DFT results

Task: estimate the DFT (PBEsol) result for tetragonal CuAlCl₄ (copper(I) tetrachloroaluminate) (#112) ([001]–[110] shear strain: +3%) (remark: without LO-TO splitting).
Answer: highest optical phonon frequency at Γ 500 cm⁻¹

Task: estimate the PET-OMat-S (machine-learned potential) result for trigonal HfAlTaN₃ (#156) (remark: without LO-TO splitting).
Answer: highest optical phonon frequency at Γ 642 cm⁻¹